compound & symmetry & method & transport spin polarisation P$_{t}$ (negative for minority spin) [%] & lowest plasma frequency ω$_{p}$ along any direction [eV] & ħω_p (largest principal component) [eV] & resistivity × mean free path (ρλ) [10⁻¹⁶ Ω m²] & (ρλ)_min (best transport axis) [10⁻¹⁶ Ω m²] & ρλ along the worst axis [10⁻¹⁶ Ω m²] \\
\hline
LuCoAl & Amm2 & r2SCAN & 0.00 & 1.27 & 1.87 & 35.6 & 29.8 & 56.5 \\
orthorhombic RuIr$_{2}$ & Immm, No. 71 & r2SCAN & 0.00 & 8.89 & 9.72 & 4.5 & 4.1 & 4.8 \\
tetragonal Ir$_{3}$Si & I4/mcm, No. 140 & r2SCAN & 0.00 & 2.44 & 2.82 & 19.4 & 18.4 & 19.9 \\
Y2Cu3Si & P21/m & r2SCAN & 0.00 & 2.40 & 3.97 & 21.2 & 14.0 & 35.5 \\
RuCuBe2 & P4/mmm & r2SCAN & 0.00 & 4.84 & 6.35 & 9.8 & 8.3 & 14.9 \\
orthorhombic MnCo$_{5}$Al$_{6}$ & Cmmm, No. 65 & r2SCAN & 22 & 2.72 & 3.54 & 26.6 & 19.8 & 32.8 \\
orthorhombic Ti$_{2}$VRh$_{5}$ & Pbam, No. 55 & r2SCAN & 0.00 & 2.76 & 3.17 & 18.5 & 16.2 & 20.9 \\
cubic Y$_{3}$Ni$_{6}$Ge$_{2}$ & Im$\bar{3}$m, No. 229 & r2SCAN & 0.00 & 1.34 & 1.34 & 63.8 & 63.8 & 63.8 \\
hexagonal LaAl$_{3}$Ge$_{3}$ & P6$_{3}$/mmc, No. 194 & r2SCAN & 0.00 & 1.25 & 1.44 & 123.2 & 117.4 & 136.7 \\
tetragonal TaNi$_{9}$Sb$_{2}$ & P4/mmm, No. 123 & r2SCAN & 0.00 & 1.34 & 2.69 & 26.4 & 19.9 & 76.9 \\